Computed values

single V atom substituted for W in free-standing monolayer 2H-WSe$_2$ by HSE (remark: a hybrid suits the metal reservoir poorly; a lower bound, as the guest's own compounds aren't counted; not checked against measurements) => formation energy of the neutral defect under W-rich conditions, with μ_V referenced to bcc V -0.21 eV, formation energy of the neutral defect under Se-rich conditions, with μ_V referenced to bcc V -2.15 eV
vanadium on Mo's site in free-standing monolayer MoS2 (2H) under 2% biaxial tension by rev-vdW-DF2 (remark: a lower bound, as the guest's own compounds aren't counted; not checked against measurements) => formation energy of the neutral defect under Mo-rich conditions, with μ_V referenced to bcc V 0.19 eV, formation energy of the neutral defect under S-rich conditions, with μ_V referenced to bcc V -2.45 eV
freestanding 2H-phase WS$_2$ monolayer with one S atom replaced by Cl under 4% in-plane biaxial tension by HSE (remark: depends on the cell's size; not checked against measurements) => formation energy of the neutral defect, referenced to Cl$_2$ gas and α-S 1.53 eV
substitutional Ti on the Mo site with an adjacent H adatom in freestanding single-layer 2H-MoTe$_2$ by HSE (remark: the same atoms are lower as another defect; a lower bound, as the guest's own compounds aren't counted; not checked against measurements) => energy of formation of the charge-neutral defect in molybdenum-rich conditions, using hcp Ti as the Ti source and H$_2$ gas as the H source -0.03 eV, energy of formation of the charge-neutral defect in tellurium-rich conditions, using hcp Ti as the Ti source and H$_2$ gas as the H source -1.03 eV
Zn replacing B next to a vacant N site in a free-standing h-BN monolayer by r2SCAN+rVV10 (remark: a lower bound, as the guest's own compounds aren't counted; not checked against measurements) => defect formation energy in the neutral charge state, B-rich limit, hcp Zn reference 5.39 eV, defect formation energy in the neutral charge state, N-rich limit, hcp Zn reference 5.39 eV
Cl on Se's site in free-standing monolayer 1T-PtSe2 by r2SCAN+rVV10 (remark: a lower bound, as the guest's own compounds aren't counted; not checked against measurements) => ΔE$_f$, neutral charge state, Pt-rich, Cl supplied by Cl$_2$ gas -0.23 eV, ΔE$_f$, neutral charge state, Se-rich, Cl supplied by Cl$_2$ gas 0.30 eV
OH on S's site in free-standing monolayer 1T-HfS2 by r2SCAN+rVV10 (remark: depends on the cell's size; a lower bound, as the guest's own compounds aren't counted; not checked against measurements) => formation energy of the defect in its neutral state, Hf-rich, with O from O$_2$ gas and H from H$_2$ gas -4.25 eV, formation energy of the defect in its neutral state, S-rich, with O from O$_2$ gas and H from H$_2$ gas -1.65 eV
Mo vacancy next to an selenium vacancy in free-standing monolayer 2H-MoSe$_2$ by rev-vdW-DF2 (remark: not checked against measurements) => formation energy when neutral (from bcc Mo and solid Se) 6.60 eV, neutral-state formation energy at the Mo-rich chemical potential limit 5.68 eV, neutral-state formation energy at the Se-rich chemical potential limit 4.75 eV
Bi on S's site in free-standing monolayer 1T-SnS2 by r2SCAN+rVV10 (remark: not checked against measurements) => neutral defect formation energy (solid bismuth and α-sulfur references) 2.39 eV
vacancy of Se in free-standing monolayer MoSSe (Janus 2H) by HSE (remark: not checked against measurements) => neutral-state formation energy with the Se chemical potential set to elemental solid Se 2.55 eV
substitutional defect Cl_O in an unsupported SnO sheet one monolayer thick by HSE (remark: the same atoms are lower as another defect; a lower bound, as the guest's own compounds aren't counted; not checked against measurements) => ΔE$_f$, neutral charge state, Sn-rich, Cl supplied by Cl$_2$ gas 0.37 eV, ΔE$_f$, neutral charge state, O-rich, Cl supplied by Cl$_2$ gas 2.72 eV